{"formula": "tetragonal Sc-Pt-Cu compound Sc4Pt5Cu", "sg": "P4/mmm", "xc": "r²SCAN", "C_abs/V of a small sphere in water (400–700 nm) [μm²/μm³]": 21, "C_abs/V of a small sphere in water (700–1350 nm) [μm²/μm³]": 7.1}
{"formula": "monoclinic Cu2Ni3Se8 (copper nickel selenide)", "sg": "C2/m", "xc": "r²SCAN", "C_abs/V of a small sphere in water (400–700 nm) [μm²/μm³]": 21, "C_abs/V of a small sphere in water (700–1350 nm) [μm²/μm³]": 5.3}
{"formula": "orthorhombic Pd-Ag-Au compound PdAgAu6", "sg": "Amm2", "xc": "r²SCAN", "C_abs/V of a small sphere in water (400–700 nm) [μm²/μm³]": 25, "C_abs/V of a small sphere in water (700–1350 nm) [μm²/μm³]": 4.2}
{"formula": "tetragonal Mg-Pt-Ag compound MgPt5Ag2", "sg": "I4/mmm", "xc": "r²SCAN", "C_abs/V of a small sphere in water (400–700 nm) [μm²/μm³]": 14, "C_abs/V of a small sphere in water (700–1350 nm) [μm²/μm³]": 3.2}
{"formula": "tetragonal Ba-Au-Zn-Sn compound BaAuZn2Sn", "sg": "I4mm", "xc": "r²SCAN", "C_abs/V of a small sphere in water (400–700 nm) [μm²/μm³]": 16, "C_abs/V of a small sphere in water (700–1350 nm) [μm²/μm³]": 5.4}
{"formula": "Bi2HfF11", "sg": "Ibam", "xc": "r²SCAN", "C_abs/V of a small sphere in water (400–700 nm) [μm²/μm³]": 3.9, "C_abs/V of a small sphere in water (700–1350 nm) [μm²/μm³]": 15}
{"formula": "orthorhombic Zr-Bi compound Zr5Bi", "sg": "Cmmm", "xc": "r²SCAN", "C_abs/V of a small sphere in water (400–700 nm) [μm²/μm³]": 13, "C_abs/V of a small sphere in water (700–1350 nm) [μm²/μm³]": 5.1}
{"formula": "orthorhombic Ca3YS4 (calcium yttrium sulfide)", "sg": "Pmmm", "xc": "r²SCAN", "C_abs/V of a small sphere in water (400–700 nm) [μm²/μm³]": 2.7, "C_abs/V of a small sphere in water (700–1350 nm) [μm²/μm³]": 29}